Computed values

Formula	Space group	System	Theory	Mean-field Néel temperature by the force theorem [K]
Cl1 F2 Mo1	I41/amd	transition: Néel	PBE force theorem, mean field	408
Co2 V1 Zn1	Fm-3m	transition: Néel	PBE force theorem, mean field	253
Ba2 Ca2 Fe4 O9	I4/mmm	transition: Néel	PBE force theorem, mean field	1356
NiTeO4	Pnc2	transition: Néel	PBE force theorem, mean field	235
Cl6 Mn1 Ni1 Rb2	P4/mmm	transition: Néel	PBE force theorem, mean field	674
I6 Li2 Tc1	C2/m	transition: Néel	PBE force theorem, mean field	78